First-principles data

crystal  theory  remark  result
Im-3m Nb(110) on F-43m CdS(110)  r2SCAN+rVV10  this method failed a lab check: work of separation  interfacial work of separation 2.39 J/m²
CuBSe2(110) [I-42d]/Ga2O3(100) [C2/m]  r2SCAN+rVV10  -  interfacial work of separation 0.298 J/m²; shortest nearest-neighbour distance across the interface 3.00 Å; interface dipole (ID) -0.0854 eV
PtO2(010) [Pnnm]/WSe2(0001) [P63/mmc]  r2SCAN+rVV10  -  interfacial work of separation 0.429 J/m²; shortest nearest-neighbour distance across the interface 2.81 Å; interface dipole (ID) 2.17 eV
Rh(100) [Fm-3m]/VRh3(100) [Pm-3m], fit 2  r2SCAN+rVV10  -  interfacial work of separation 6.85 J/m²; shortest nearest-neighbour distance across the interface 2.61 Å; contact potential difference Φ(Rh) − Φ(VRh3) 0.139 eV
R3m InGaZnO4(11-20) on P-3m1 BaMg2As2(0001)  r2SCAN+rVV10  -  interfacial work of separation 1.76 J/m²; shortest nearest-neighbour distance across the interface 1.94 Å; interface dipole (ID) 0.956 eV
P63mc ZnO(10-10) on Pna21 MgSiN2(100)  r2SCAN+rVV10  -  interfacial work of separation 3.61 J/m²; shortest nearest-neighbour distance across the interface 1.72 Å; interface dipole (ID) 0.00344 eV
HfGe2(010) [Cmcm]/CdO(100) [Fm-3m]  r2SCAN+rVV10  this method failed a lab check: work of separation  interfacial work of separation 2.65 J/m²
AuZn(111) [Pm-3m]/Ag(111) [Fm-3m]  r2SCAN+rVV10  -  interfacial work of separation 2.13 J/m²; shortest nearest-neighbour distance across the interface 2.60 Å; contact potential difference Φ(AuZn) − Φ(Ag) -0.0513 eV
F-43m ScNiBi(110) on Fd-3m Si(110)  r2SCAN+rVV10  -  interfacial work of separation 2.16 J/m²; shortest nearest-neighbour distance across the interface 2.26 Å; interface dipole (ID) -1.08 eV
InGaAs2(100) [P-4m2] [zincblende (110)]/InGaP2(100) [P-4m2] [zincblende (110)]  r2SCAN+rVV10  -  interfacial work of separation 1.76 J/m²; shortest nearest-neighbour distance across the interface 2.36 Å; interface dipole (ID) -0.101 eV
Im-3m Ta(100) on Fm-3m SrO(100)  r2SCAN+rVV10  this method failed a lab check: work of separation  interfacial work of separation 1.31 J/m²
film of Pd(111) on orthorhombic perovskite-type CaZrO3(001)  r2SCAN+rVV10  this method failed a lab check: a work of adhesion's change between two substrates  interfacial work of separation 1.35 J/m²; work of adhesion Wad (at most 2γ_metal) 1.35 J/m²; θc 107 degrees